DFT results

Q: What does RPBE + harmonic transition-state theory on rescaled r2SCAN geometries and vibrations give for S migration by the interstitial mechanism in Ru [P63/mmc] (in the fastest direction, within the (001) plane, under 1 bar of S2, as if the solution stayed dilute and no compound formed) (remark: not checked against measurements; the small cell strains the interstitial, raising its energy; the small cell strains the saddle, raising its energy)?
A: The log₁₀[Φ/(atoms m⁻¹ s⁻¹)] at 100 °C is -40.6, the log₁₀[Φ/(atoms m⁻¹ s⁻¹)] at 400 °C is -14.8 and the log₁₀[Φ/(atoms m⁻¹ s⁻¹)] at 800 °C is -2.8.

Task: estimate the r2SCAN result for P trapped at a vacancy of Ni in Ni3Al [Pm-3m] (P next to 8 Ni and 4 Al, including the vacancy's formation, P taken from PH3 with release of H2, removed Ni referred to the pure element) (remark: not checked against measurements; run without spin, though r2SCAN would give the crystal moments).
Answer: solution energy without ZPE correction -1.07 eV and ZPE-corrected solution energy -1.27 eV

Q: What does harmonic transition-state theory on RPBE//rev-vdW-DF2 give for the step SiHCl3* → SiCl3* + H* on EtCp-precovered CoSi(100) (Co/Si termination, 1.9 EtCp nm⁻²) (A = 1.56 nm²) (remark: any barrier to entering the layer is left out; may be too fast, as any rise to the separated fragments isn't counted)?
A: The log10 of the reactive sticking coefficient at 300 °C, neglecting site blocking by the layer is -13.9.

Task: estimate the HSE06 result for the (O(C)–Mg(Si)) defect complex in 4H-carborundum [No. 186] (lowest-energy configuration for each charge state) (remark: not checked against measurements).
Answer: formation energy change ΔE_form of the defect in charge state 0 for a -1.5% hydrostatic change in cell volume 91 meV, formation energy change ΔE_form of the defect in charge state 0 for a +1.5% hydrostatic change in cell volume -93 meV, ΔE_form (-2% biaxial strain, (001) plane, q = 0) 244 meV, ΔE_form (+2% biaxial strain, (001) plane, q = 0) -294 meV, formation enthalpy change of the defect in charge state 0 with uniaxial loading along [100] to -1% strain, preferred orientation 41 meV and formation enthalpy change of the defect in charge state 0 with uniaxial loading along [100] to +1% strain, preferred orientation -60 meV

Q: What does r2SCAN give for the point defect H(i) in c-boron nitride (0 charge state, C_3v configuration)?
A: The defect bond length d_H-N from a single-k-point calculation in the 96-site supercell is 1.053 Å, the H···N separation between the defect's hydrogen atom and the nearest acceptor it points towards in the 96-site cell with a single k-point is 2.062 Å and the total magnetic moment (spin contribution) is 1 μ_B.

Task: estimate the B3LYP-D4/C-PCM result for the transition state of H2F3⁻-mediated Si-N bond scission in Si(CH3)3-NHSiH3 (a SiCN cluster model) in aqueous solution (3 further explicit waters, etchant at 1 mol/L, direct path with no adduct; at this point: Si-F forms, Si-N breaks and H transfer).
Answer: d(Si–N) for the bond to the leaving group 1.921 Å, magnitude of the imaginary vibrational frequency 85 cm-1, forming Si–F bond distance 2.633 Å and entering group–reaction centre–leaving group angle 179 deg

Task: estimate the ωB97M-V/SMD//B3LYP-D4 with no outer waters result for [Mo(C2H5O7P2)(OH)(H2O)3]- (solvent: water) (octahedral, quartet, ligand bound by 2 phosphoryl O, protonated at alcohol O and phosphoryl O; ligand, in any protonation state: 1-hydroxyethane-1,1-diphosphonate).
Answer: minimum Wiberg bond index between Mo and the ligand's phosphoryl O 0.47, highest Wiberg bond order from Mo to the ligand's phosphoryl O 0.51, Wiberg index for the molybdenum–hydroxide bond 0.53, lowest Mo–O(H2O) WBI 0.29 and highest Wiberg bond index (WBI) between Mo and a coordinated water molecule 0.31

Task: estimate the HSE06 on r2SCAN+rVV10 geometries result for an antiparallel two-layer stack with ZrSe2 below, MgBr2 above and atomic planes ordered AbC BaC from the bottom up (stacking written from the bottom layer up, anion sites capitalized, lattice mismatch fully accommodated by strain) (remark: not checked against measurements).
Answer: computed energy gap 1.23 eV

Task: estimate the r2SCAN + harmonic transition-state theory result for an oxygen vacancy near the a-SiO2/β-Ga2O3(-201) interface (1.7 Å into the β-Ga2O3 from interface 1, total charge 0, reaction: the O vacancy + H2 → 2 H on its cations) (remark: one path at one site in one model; the start was held apart, and is no minimum; only H's modes are counted, with one too many at the saddle; no tunnelling; not checked against measurements).
Answer: hydrogen-to-deuterium isotope effect on the forward reaction rate at 125 °C 1.5 and hydrogen-to-deuterium isotope effect on the forward reaction rate at 400 °C 1.4

Q: What does ωB97M-V//ωB97X-D3(BJ) give for the gas-phase ligand exchange IrCl3 + SiH(CH3)3 → IrHCl2 + SiCl(CH3)3 (remark: not checked against measurements; strong spin-orbit coupling is left out)?
A: The TS enthalpy at 298 K vs. separated reactants (triplet path, step 2 of 2) is -97.2 kJ mol⁻¹.

Task: estimate the r2SCAN result for an O atom (bonded to 2 In and 1 Ga; 2.61 Å from the defect) at an O vacancy holding two H (charge +2; as one H on metal and a hydroxyl; the missing O was bonded to 3 Ga; nearest metals Ga at 1.5 Å, Zn at 2.9 Å, Ga at 3.0 Å, Ga at 3.0 Å and Ga at 3.0 Å) in amorphous 1:4:1 indium-gallium-zinc oxide (remark: not checked against measurements; a learned potential made the glass; includes a lasting rearrangement of the glass; without the cell's charged background, about 0.2 eV higher per unit of positive charge; with the core hole its sign may differ).
Answer: initial-state O 1s core-level shift (CLS) from the mean O binding energy in the defect-free film 0.26 eV and initial-state O 1s core-level binding energy shift relative to the same atom in the defect-free structure -0.03 eV

Q: What does r2SCAN+rVV10 give for the band of the bend of OH bonded to two Hf (the lower in wavenumber of 2 such; 3 modes per cell) at the reacting site before the step N-H* + MoO2Cl2 → N-MoO2Cl* + HCl on aminated monoclinic HfO2(001) with 3.8 bridging NH2 and 3.8 bridging OH per square nanometre (simulation cell of 1.1 nm²) (remark: such values missed their lab check in r2SCAN+rVV10)?
A: The harmonic wave number of the lowest-energy mode in the band is 836 cm-1 and the harmonic vibrational frequency of the band's highest mode is 847 cm-1.

Task: estimate the RPBE//rev-vdW-DF2 result for the reaction RhCp(CO)2* → RhCp(CO)* + CO* on Rh(211) precovered with 11.2 H per nm² (1.78 nm² cell) (remark: an adsorbate's ring lies on the surface, and has nearly left its metal).
Answer: activation energy from the adsorbed reactant 0.18 eV

Q: What does HSE06 on r2SCAN+rVV10 geometries give for polar orthorhombic (Pca21) Hf0.5Zr0.5O2 with Sc on 9.38% of the cation sites and V on 9.38% of the cation sites (stress-free, one quasi-random Hf13Zr13Sc3V3O64 cell, uniform polarization reversal with oxygen crossing the cation planes, through Pbcm) (remark: not checked against measurements)?
A: The barrier height for polarization switching is 151.8 meV per formula unit.

Q: What does r2SCAN give for the point defect Li(Ga) in zinc-blende gallium monoarsenide [No. 216] (q = -2, point group T_d)?
A: The mean Li–As distance over 4 neighbors of the defect Li atom in a 64-site cell with one k-point is 2.413 Å and the total magnetic moment (spin contribution) is 0 μ_B.

Q: What does HSE06-D3(BJ)//r2SCAN+rVV10 with a ωB97M-V cluster correction give for the etch step (*Ge)GeBr3 → *GeBr + GeBr2(g) (GeBr2 leaving; once the site has reacted with 2 HBr) on H-terminated Ge(100)-(2×1) (one H per dimer atom) (in-plane cell area of 1.28 nm²) (remark: r2SCAN+rVV10 missed its lab check on barriers; the products lie above the transition state; the saddle covers only part of the step)?
A: The activation barrier is 0.72 eV and the overall barrier height (greatest energy of any state above any preceding one, desorption steps included) is 1.08 eV.

Task: estimate the LAK on r2SCAN geometries result for a Ga atom (bonded to 4 O; 2.40 Å from the defect) at an O vacancy holding two H (charge +2; as one H on metal and a hydroxyl; the missing O was bonded to 2 Ga and 1 Zn; nearest metals Ga at 1.7 Å, Ga at 1.9 Å, Zn at 2.3 Å, Zn at 2.7 Å and Ga at 3.4 Å) in amorphous Ga-Zn-O with Ga:Zn = 1:1 (remark: such values missed their lab check; a learned potential made the glass).
Answer: C_Q(⁷¹Ga) 17.0 MHz

Task: estimate the PBEsol result for substitutional Ta on the Si site at the Si-terminated CoSi2(111)/N-terminated WC-type TaN(0001) coincidence interface (areal solute density 1/0.86 nm⁻², commensurate 7:12 surface cells, θ = 10.9°, ε(TaN) = -2.2%, -2.2%) (remark: the same calculation in r2SCAN missed its lab check; an idealized interface, with no sites tried inside the TaN; a lower structure may exist; the clean interface may be only metastable; the conductor would break within itself first; the fracture surfaces are metastable).
Answer: change in Griffith work of interfacial separation per solute atom (Rice-Wang, negative if embrittling), solute on the TaN fracture surface -0.05 eV

Q: What does RPBE//rev-vdW-DF2 give for the elementary step AlH2Cl* → AlHCl* + H* on the Al/Cu-terminated η2-CuAl(001) surface, with cell axes ordered b < c < a?
A: The activation energy from the adsorbed reactant is 0.76 eV and the E_TS relative to the gas-phase reactant is -0.87 eV.

Q: What does RPBE//rev-vdW-DF2 give for Hf(NH)Br* → HfBr* + NH* on Hf/N-terminated HfN(100)?
A: The activation energy from the adsorbed reactant is 2.72 eV.

Q: What does optB88-vdW//rev-vdW-DF2 give for the reaction of adsorbed MoOCl4 with adsorbed Al to give adsorbed MoOCl3 and adsorbed AlCl on Mo(321) pre-covered with 5.4 Al atoms per nm² (A = 1.11 nm²) (remark: the same calculation in rev-vdW-DF2 missed its lab check on clean surfaces' barriers; the clean surface's value is doubtful; only an estimate, as no saddle converged)?
A: The ΔΔE_TS (covered − clean, each vs. gas phase) is 2.45 eV.

Task: estimate the LAK ΔSCF on r2SCAN geometries result for a Zn atom (neighbours O at 1.94, 1.96, 1.98 and 2.01 Å; nearest metal Zn at 2.77 Å) in amorphous 2:1:1 indium-gallium-zinc oxide (defect-free, melt-quenched sample 8) (remark: not checked against measurements; a learned potential made the glass).
Answer: Zn 2p BE shift vs. mean Zn BE of the defect-free film -0.35 eV

Task: estimate the r2SCAN+rVV10 on rescaled r2SCAN geometries result for one Br atom captured by the N monovacancy in molybdenum mononitride [No. 62] (Br coordination: 6 Mo + 8 N) (remark: not checked against measurements; the small cell strains the interstitial, raising its energy).
Answer: interstitial Br–vacancy binding energy without zero-point correction (positive = attractive) 4.18 eV and trapping energy of interstitial bromine at the vacancy (positive if trapping is favourable, including r2SCAN zero-point energy) 4.18 eV

Q: What does r2SCAN+rVV10 on rescaled rev-vdW-DF2 geometries give for magnesium incorporated at one Si lattice site 0.4 Å beneath the ZrSi2(021) surface (Si-terminated) (lattice constants c < a < b) (remark: the same calculation in rev-vdW-DF2 missed its lab check on pure metals)?
A: The substitutional energy of Mg at the Si site (μ_Mg and μ_Si from the pure solids) is 0.51 eV and the ΔE_seg (this site minus the equivalent site at 5.3 Å depth) is -0.78 eV.